Calculated properties

According to r2SCAN+rVV10, the band of the bend of OH bonded to Si (mixed with the Si-O stretch of OH bonded to Si; motion of the slab's own bonds; the lower in wavenumber of 2 such; one mode per cell) at the reacting site before the step O-MoCl4* + H2O → O-MoCl3(OH)* + HCl (earlier: MoCl5 binds at O-H and loses Cl as HCl) on α-cristobalite SiO2(101) with 4.9 single silanols per nm² (1.6 nm² cell) has a share of the named motion in the band of 41 %.
According to LAK on r2SCAN geometries, an O atom (bonded to 3 In and 1 Ga; to 2 In and 1 Ga without the defect; 3.63 Å from the defect) at an O vacancy with one H 3.6 Å away (charge -1; as H on metal; the missing O was bonded to 2 In and 1 Ga; the metals nearest to the vacant site are Zn at 1.5 Å, In at 1.9 Å, Zn at 2.1 Å, Zn at 2.6 Å and Ga at 3.0 Å) in amorphous InGaZnO4 (cooled at 270 K/ps) (remark: such values missed their lab check; a learned potential made the glass; metals trap two of the electrons, and in HSE06 such forms are almost never as stable as charge +1; includes a lasting rearrangement of the glass) has a quadrupole coupling C_Q of ¹⁷O of 4.03 MHz.
At the DFT-r2SCAN level, an O atom (neighbours Ga at 1.82 Å (which has 4 O), Zn at 1.90 Å (4 O), In at 2.21 Å (6 O), In at 2.63 Å (6 O)) in amorphous indium gallium zinc oxide with an atomic ratio of In:Ga:Zn = 2:1:3 (defect-free, melt-quenched sample 3) (remark: not checked against measurements; a learned potential made the glass) shows an initial-state O 1s binding-energy shift (relative to its element's mean in the defect-free film) of 0.24 eV.
According to DFT-r2SCAN, a vacant indium site adjacent to tellurium at the arsenic position in CuAu-I ordered In₀.₅Ga₀.₅As (No. 115) (ordered alloy, lowest-energy configuration for each charge state) (remark: the spin is unsure; not checked against measurements) has a relaxation volume (charge 0) of -12.7 Å³, a slope of the formation energy with tensile biaxial strain in the (001) plane (charge 0) of 126 meV/%, a slope of the formation energy with tensile strain under uniaxial stress along [100] of the tetragonal cell (charge 0, minimum over orientations) of 56 meV/% and a slope of the formation energy with tensile strain under uniaxial stress along [100] of the tetragonal cell (charge 0, maximum over orientations) of 68 meV/%.
At the HSE06-D3(BJ)//r2SCAN+rVV10 level, the reaction N-H* + GeH4 → N-GeH3* + H2 (first ligand exchange) on β-Si3N4(0001) with 6.0 NH2 and 6.0 NH per nm² (1.50 nm² cell) (remark: not checked against measurements) shows an adsorption energy before reaction (negative if bound) of -0.29 eV, a reaction energy (from the separated reactants to the separated products) of -0.04 eV, a reaction energy (from the separated reactants to the adsorbed products, before desorption) of -0.12 eV and a desorption energy of the gaseous product of 0.08 eV.
According to rev-vdW-DF2, an ordered monolayer of the amine C8H19N (R-NH2 → RNH2*, R = octyl) on bare Ta(110) surface (Γ = 3.72 molecules nm⁻², 2/cell) (remark: this kind of calculation missed its lab check) has a monolayer thickness (from the uncoated surface's top atom to the molecules', not counting H) of 9.0 Å.
According to rev-vdW-DF2, CH2C(C)C(C)CH2 adsorbed on Al/Ru-terminated RuAl(110) has a shortest bond from adsorbate C to surface Ru of 1.90 Å, a shortest bond from adsorbate C to surface Al of 2.19 Å and a longest C-C bond length within the adsorbate of 1.52 Å.
According to r2SCAN+rVV10, Hf(NEtMe)4 adsorbed on hydroxylated monoclinic HfO2(-111), with 2.3 terminal OH, 2.3 bridging OH and 2.3 H2O per nm² (adsorbed as the whole molecule, 0.76 per square nanometre) (remark: at best metastable, as a reacted form is lower in r2SCAN+rVV10; a bond of the surface opens) has a shortest bond from adsorbate N to surface Hf of 2.48 Å, a shortest bond from adsorbate Hf to surface O of 2.37 Å, a largest change in Hf-N bond length on adsorption of 0.242 Å and a largest change in C-N bond length on adsorption of 0.051 Å.
According to DFT-PBEsol, a single Re adatom on uncoated GaN(101̄0) (remark: the same calculation in r2SCAN+rVV10 missed its lab check on metal adatoms; the adatom is metastable, as it's lower once it enters or rearranges the surface) has an adsorption energy from the free atom (negative if bound) of -4.003 eV.
At the DD-r2SCAN level, hafnium at the lanthanum position adjacent to hafnium at the lanthanum position in hexagonal La₂O₃ (lowest-energy configuration for each charge state) (remark: its two charges lie on unlike sites or axes; not checked against measurements) shows a transition level above valence band (+2/0) of 5.14 eV.
According to RPBE on r2SCAN geometries, zinc diffusion by exchange with a vacancy in B₂Nb (No. 191) (substituting for Nb, as a complex with a vacant Nb site) (remark: the same calculation in r2SCAN missed its lab check; an upper bound) has an activation energy of diffusion at a fixed vacancy concentration of 5.10 eV.
According to ωB97X-D3(BJ), the reactant complex of the gas-phase ligand exchange TaH2Cl3 + AlH3 → TaH3Cl2 + AlH2Cl (singlet) has a Al-Cl distance (bond that the reaction forms) of 3.50 Å and a Al-Cl Mayer bond order (bond that the reaction forms) of 0.00.
According to a mean-field microkinetic model on r2SCAN+rVV10//rev-vdW-DF2 (worse than guessing on published processes), the thermal ALD process for Ti₅Si₃ with Ti(C₆H₆)₂ as the first precursor and SiH₃N(CH₃)₂ as the second reactant on Si- and Ti-co-terminated Ti₅Si₃(0001) (doses: 10 Pa for 2 s then 100 Pa for 10 s, with 5 s purges) (remark: this model missed its lab check; growth from the precursor alone may be false; the model has no sink for the precursor's carbon, so any that stays limits growth; no growth of Ti5Si3, with solid SiC favoured; that may be false, as this functional puts deposition too far uphill) has a net Si growth per cycle (400 °C) of 0.00 atoms/nm² and a net Ti growth per cycle (400 °C) of 0.00 atoms/nm².
At the LAK on r2SCAN geometries level, a Zn atom (neighbours O at 1.90, 1.91 and 1.94 Å; nearest metal Ga at 3.04 Å; 4.52 Å from the defect) at an O vacancy with one H 2.9 Å away (charge 0; as H on metal; the missing O was bonded to 3 Ga; the metals nearest to the vacant site are Ga at 1.7 Å, Ga at 1.8 Å, Ga at 2.2 Å, Ga at 3.4 Å and Ga at 3.4 Å) in a-GaZnO (Ga:Zn = 5:1) (remark: a learned potential made the glass; this form is never the stable one in HSE06) shows a net s spin on the atom (in its PAW sphere) of 0.003 electrons, a net p spin on the atom (in its PAW sphere) of 0.003 electrons and a net d spin on the atom (in its PAW sphere) of 0.003 electrons.
According to LC-ωPBE-D3(BJ)/SMD//B3LYP-D4, the aqueous cleavage of the Ge-Ge bond of GeH-Ge at a corner of a ten-atom cage cut from germanium and capped with H, as on a (111) face (a cluster model of germanium) by water (3 further explicit waters, in pure water, direct path with no adduct) (remark: this method missed its lab check; the change with temperature is unreliable; rough, as its top isn't a saddle; ωB97M-V's barriers for Ge and SiGe are far above those from measured etch rates) has a log10 of the Eyring rate per bond in s⁻¹ (80 °C, in pure water) of -16.0 and a log10 of the Eyring rate per bond in s⁻¹ (160 °C, in pure water) of -12.1.
According to r2SCAN+rVV10, an isolated Re adatom on W(100) (remark: the slab's magnetism may be an artefact) has a distance to the nearest W atom (at the easiest hop's saddle) of 2.38 Å, a height above the clean surface's outermost atom (at the easiest hop's saddle) of 1.89 Å, a Bader charge (at the easiest hop's saddle) of -0.47 e and a magnitude of its Hirshfeld spin moment (at the easiest hop's saddle) of 1.40 μB.